Simulation summary

Crystal & Symmetry & System & Theory & Remark & Highest optical phonon frequency at Γ [cm^-1] \\
\hline
CrCaBr$_{5}$Cl & P1, triclinic & - & rVV10 & without LO-TO splitting & 287 \\
ordered InAs$_{0.25}$Sb$_{0.75}$ & P3m1, trigonal & - & SevenNet-0 (machine-learned potential) & without LO-TO splitting & 183 \\
Al$_{6}$Ga$_{3}$ZrHf$_{2}$ & Fmmm, orthorhombic & +1.6% (001) biaxial strain & r²SCAN & without LO-TO splitting & 317 \\
Y$_2$MnCo$_2$ & No. 71 & - & r²SCAN & doubtful; without LO-TO splitting & 190 \\
Sn$_{3}$RhLa & I4mm, tetragonal & - & PET-OMAD-S (machine-learned potential) & without LO-TO splitting & 235 \\
Sr$_{3}$SSe$_{2}$ & Immm, orthorhombic & - & r²SCAN & without LO-TO splitting & 204 \\
Al$_{2}$AsSbO$_{8}$ & Cmmm, orthorhombic & - & HSE06 & without LO-TO splitting & 869 \\
BaSe3 & P-421m & at 1 GPa & r²SCAN & without LO-TO splitting & 256 \\
Al4BP5 & R3m & on the lattice of Al4BAs5 & PBEsol & without LO-TO splitting & 648 \\
Co4PtAl5 & P4/mmm & +1.12% shear strain between [110] and [001] & MACE-MPA-0 (machine-learned potential) & without LO-TO splitting & 363 \\
ordered MgS$_{0.5}$Te$_{0.5}$ & P3m1, trigonal & - & r²SCAN & without LO-TO splitting & 349 \\
Cd2STe & R-3m & at 2 GPa & LDA & without LO-TO splitting & 204 \\